With r²SCAN, we obtain for substitutional Si on the Hf site next to substitutional Si on the Hf site in monoclinic hafnium(IV) oxide (total magnetic moment 0 μB for q = 0 and 1 μB for q = -1) (remark: one charge is never the lowest (negative U); one vibration describes it poorly; from an extrapolated curve; such barriers missed their lab check, and real ones can be far lower) a classical barrier to electron trapping by the defect in charge state 0, from configuration-coordinate curves of 0.58 eV and an electron capture barrier from Marcus theory (initial charge state 0) of 0.33 eV.
With r²SCAN, we obtain for substitutional Fe on the Ga site next to an interstitial H atom in gallium mononitride (total magnetic moment 5 μB for q = +1 and 4 μB for q = 0, metastable configuration at q = +1) (remark: the carrier changes its orbital on the way; one vibration describes it poorly; such barriers missed their lab check, and real ones can be far lower) a classical hole-capture energy barrier from the crossing of the configuration-coordinate curves, initial charge 0 of 0.04 eV.
Calculations on substitutional vanadium on the Zr site in monoclinic zirconium(IV) oxide (total magnetic moment 0 μB for q = +1 and 1 μB for q = 0) with HSE06 (remark: the host also self-traps holes; such barriers missed their lab check, and real ones can be far lower) yield a classical hole-capture energy barrier from the crossing of the configuration-coordinate curves, initial charge 0 of 0.19 eV and a nonradiative hole capture barrier in the Marcus approximation, charge state 0 before capture of 0.09 eV.
Calculations on Hf on Si's site next to interstitial F in alpha-quartz SiO2 (space group P3221) (net spin 1 μB at charge 0 and 0 μB at charge -1, in a metastable form at charge -1) with r²SCAN (remark: such barriers missed their lab check, and real ones can be far lower) yield a classical barrier to electron trapping by the defect in charge state 0, from configuration-coordinate curves of 1.38 eV.
With r²SCAN, we obtain for substitutional S on the O site next to a Ga monovacancy in monoclinic gallium sesquioxide (Ga site with 4 O neighbours at a mean 1.84 Å and O site with 3 Ga neighbours at a mean 1.91 Å, magnetic moment 1 μ_B at q = -2 and 0 μ_B at q = -3) (remark: one charge is never the lowest (negative U); the host also self-traps holes; from an extrapolated curve; such barriers missed their lab check, and real ones can be far lower) a classical hole-capture energy barrier from the crossing of the configuration-coordinate curves, initial charge -3 of 0.72 eV.
With HISS, we obtain for substitutional As on the Si site next to an interstitial H atom in 4H-carborundum (space group P63mc) (Si(h) site, total magnetization 0 μ_B (q = +2) and 1 μ_B (q = +1), metastable structure at q = +1) (remark: one charge is never the lowest (negative U); the pair isn't bound at some charges; one vibration describes it poorly; from an extrapolated curve; such barriers missed their lab check, and real ones can be far lower) a classical barrier to electron trapping by the defect in charge state +2, from configuration-coordinate curves of 0.03 eV, an electron capture barrier from Marcus theory (initial charge state +2) of 0.11 eV and a nonradiative hole capture barrier in the Marcus approximation, charge state +1 before capture of 0.00 eV.
With r²SCAN, we obtain for substitutional S on the O site in ordered Hf0.5Zr0.5O2 (space group Pc) (on the O sublattice with 2 Hf and 2 Zr neighbours, average bond length 2.19 Å, total magnetization 1 μB for q = +5 and 0 μB for q = +4, in a metastable structure at q = +5) (remark: it has rearranged away from the named sites; one charge is never the lowest (negative U); an unsure charge correction; one charge would lose its carrier to a band; a lower structure may be missing; the host also self-traps holes; such barriers missed their lab check, and real ones can be far lower) a classical hole-capture energy barrier from the crossing of the configuration-coordinate curves, initial charge +4 of 0.50 eV.
With DD-r2SCAN, we obtain for an interstitial Fe atom in corundum (aluminum(III) oxide) (total magnetic moment 1 μB for q = -1 and 2 μB for q = -2) (remark: one charge is never the lowest (negative U); the spin is unsure; a lower electronic state was found; the carrier changes its orbital on the way; one vibration describes it poorly; from an extrapolated curve; such barriers missed their lab check, and real ones can be far lower) a classical barrier to electron trapping by the defect in charge state -1, from configuration-coordinate curves of 0.14 eV and an electron capture barrier from Marcus theory (initial charge state -1) of 0.00 eV.
With DD-r2SCAN, we obtain for Mg on Zn's site next to a vacancy of Zn in InGaZnO4 (space group P2/m) (with its cations ordered, net spin 1 μB at charge +1 and 0 μB at charge 0) (remark: one charge is never the lowest (negative U); such barriers missed their lab check, and real ones can be far lower) a classical barrier to electron trapping by the defect in charge state +1, from configuration-coordinate curves of 0.05 eV, an electron capture barrier from Marcus theory (initial charge state +1) of 0.07 eV and a nonradiative hole capture barrier in the Marcus approximation, charge state 0 before capture of 0.02 eV.
With DD-r2SCAN, we obtain for substitutional Pd on the Ti site in rutile (titanium(IV) oxide) (total magnetic moment 1 μB for q = +1 and 0 μB for q = 0) (remark: the same atoms are lower as another defect; depends on the cell's size; the host also self-traps holes; from an extrapolated curve; such barriers missed their lab check, and real ones can be far lower) a classical hole-capture energy barrier from the crossing of the configuration-coordinate curves, initial charge 0 of 0.09 eV and a nonradiative hole capture barrier in the Marcus approximation, charge state 0 before capture of 0.09 eV.
Calculations on substitutional Pd on the Mg site in magnesium monoxide (total magnetic moment 2 μB for q = 0 and 1 μB for q = -1) with HISS (remark: from an extrapolated curve; such barriers missed their lab check, and real ones can be far lower) yield a classical barrier to electron trapping by the defect in charge state 0, from configuration-coordinate curves of 0.38 eV.
Calculations on substitutional Re on the Mo site in molybdenite (moly disulfide) (space group P63/mmc) (total magnetic moment 0 μB for q = +1 and 1 μB for q = 0) with r²SCAN (remark: from an extrapolated curve; such barriers missed their lab check, and real ones can be far lower) yield a classical barrier to electron trapping by the defect in charge state +1, from configuration-coordinate curves of 0.04 eV.
Calculations on Al on a lattice site next to an interstitial C atom in elemental silicon (total magnetic moment 1 μB for q = 0 and 0 μB for q = -1, metastable configuration at q = 0) with r²SCAN (remark: from an extrapolated curve; such barriers missed their lab check, and real ones can be far lower) yield a classical hole-capture energy barrier from the crossing of the configuration-coordinate curves, initial charge -1 of 0.51 eV.
Calculations on Al on Si's site next to C on Si's site in beta-Si3N4 (space group P63/m) (net spin 1 μB at charge -2 and 0 μB at charge -3) with HSE06 (remark: the pair isn't bound at some charges; such barriers missed their lab check, and real ones can be far lower) yield a classical barrier to electron trapping by the defect in charge state -2, from configuration-coordinate curves of 0.11 eV, an electron capture barrier from Marcus theory (initial charge state -2) of 0.07 eV and a nonradiative hole capture barrier in the Marcus approximation, charge state -3 before capture of 1.10 eV.
With DD-r2SCAN, we obtain for substitutional Ga on the Zn site next to an O monovacancy in zinc monoxide (total magnetic moment 1 μB for q = +2 and 0 μB for q = +1) (remark: one charge is never the lowest (negative U); the pair isn't bound at some charges; from an extrapolated curve; such barriers missed their lab check, and real ones can be far lower) a classical hole-capture energy barrier from the crossing of the configuration-coordinate curves, initial charge +1 of 0.01 eV.
Calculations on an interstitial C atom in gallium monoarsenide (total magnetic moment 2 μB for q = 0 and 1 μB for q = -1) with HISS (remark: the spin is unsure; one vibration describes it poorly; such barriers missed their lab check, and real ones can be far lower) yield a classical barrier to electron trapping by the defect in charge state 0, from configuration-coordinate curves of 0.00 eV and an electron capture barrier from Marcus theory (initial charge state 0) of 0.00 eV.